According to PBEsol, AlTlZnSe3Te (P1) (-0.5% biaxial strain in the (001) plane) has a calculated min. direct gap of 0.344 eV.
At the DSH level, TiCu4Te4 (I-42m) (at 2 GPa) shows a calculated min. direct gap of 2.039 eV.
At the HSE06+D3 level, antimonselite (diantimony triselenide) (+2% uniaxial strain along [001], other dimensions held) shows a calculated min. direct gap of 1.560 eV, a ΔE vs. the undeformed cell of 1.162 meV atom⁻¹ and an applied uniaxial stress (σ > 0 for tension) of 0.691 GPa. Experimentally, unstrained Sb2Se3 (orthorhombic, Pnma) has a smallest direct gap of 1.17 eV (298 K).
According to HSE06, YLuO3 (P2_1/m) (on the lattice of LaYO3) has a calculated min. direct gap of 4.416 eV.
According to rVV10, C4Te6 (P21/c) has a calculated min. direct gap of 0.415 eV.
At the r2SCAN level, chalcopyrite CdGeAs2 (I-42d) (+1.5% uniaxial strain along [110]) (remark: doubtful: the gap is so narrow that the bands may be crossed or inverted) shows a calculated min. direct gap of 0.095 eV. Measurements on unstrained CdGeAs2 (I-42d) find a band gap of 0.53 eV.
According to WC, Sc2Se2Te (Immm) (+1% biaxial strain in the (100) plane) has a calculated min. direct gap of 1.167 eV.
According to DD-r2SCANH, NbOIBr2 (C2) has a calculated min. direct gap of 2.555 eV.
At the HSE06 level, Pb2GeSe2Te (P3m1) shows a calculated min. direct gap of 0.991 eV.
At the r2SCANh level, ZnSrOTe (P6_3mc) (+1.5% biaxial strain in the (10-10) plane) shows a calculated min. direct gap of 2.822 eV.
According to HISS, SnGa2MgN4 (Pmm2) has a calculated min. direct gap of 2.669 eV, an isotropic shear modulus μ (Hill approximation) of 90.74 GPa, a VRH Young's modulus of 231.7 GPa, an isotropic Poisson ratio (VRH) of 0.277, a longitudinal sound speed in the polycrystalline material of 7.191 km s⁻¹ and a transverse wave speed cT in a polycrystalline solid of 3.996 km s⁻¹.
According to r2SCAN, ordered Mg0.2Cd0.4Hg0.4Te (R3m) (-1% biaxial strain in the (0001) plane) has a calculated min. direct gap of 0.471 eV.
At the HSE06 level, NbSc2KO6 (R3) shows a calculated min. direct gap of 5.098 eV.
At the HSE06+D3(BJ) level, O (oxygen) (C2/m) shows a calculated min. direct gap of 2.693 eV.
At the PBEsol level, PtScLiSi (F-43m) (-2% biaxial strain in the (001) plane) shows a calculated min. direct gap of 1.651 eV.
According to HSE06, MgZnHfTiN4 (P2/m) (+2.4% biaxial strain in the (001) plane, other dimensions held) has a calculated min. direct gap of 1.843 eV.
At the HSE12s level, BeLiP (R-3m) shows a calculated min. direct gap of 2.891 eV.
At the optB86b-vdW level, PoSe2 (C2/m) (remark: doubtful: it relaxed to a cell whose proportions differ from the given one's by over 8%) shows a calculated min. direct gap of 0.121 eV.
At the HSEsol+SOC level, GaCd2AgTe4 (I-42m) shows a calculated min. direct gap of 0.982 eV.
According to r2SCAN, ordered In0.4Ga0.2Al0.4N (R3m) (+2% uniaxial strain along [1-100]) has a calculated min. direct gap of 1.143 eV.
According to DD-RSH-CAM, GaAl4As5 (I-4) has a calculated min. direct gap of 2.618 eV.
At the PBEsol+D3(BJ) level, BeSrAsH (P3m1) shows a calculated min. direct gap of 2.327 eV.
At the evGW0@PBEsol level, CdTiTeO6 (P312) shows a calculated min. direct gap of 4.835 eV.
At the LDA level, Ga2AgS3I (Cm) shows a calculated min. direct gap of 0.862 eV.